When a two-dimensional crystal of PtSSe is calculated with LDA (remark: doubtful), the electron affinity is 4.77 eV.